First-principles data

According to OFR2, LiCuAl₂Se₄ [I4̄2m] has an E_form of -0.9 eV atom⁻¹.
According to PBEsol, CuSn [P2₁/m] has an E_form of 0.0 eV atom⁻¹.
At the PBEsol level, Ba2AlSi3 [Imm2] shows an E_form of -0.4 eV atom⁻¹.
At the HSE06 level, Cu₈Ga [I4/mmm] shows an E_form of -0.1 eV atom⁻¹.
At the MACE-MPA-0 (machine-learned potential) level, LiPr2Se3H [Immm] shows an E_form of -1.4 eV atom⁻¹.
At the optB88-vdW level, Ba2CdH6 [Fm-3m] shows an E_form of -0.5 eV atom⁻¹.
According to vdW-DF2, LaAgOS [Cmme] has an E_form of -2.3 eV atom⁻¹.
At the r2SCAN+SOC level, Sr₂Mg₂Au₂SiGe₃ [C2] shows an E_form of -0.6 eV atom⁻¹.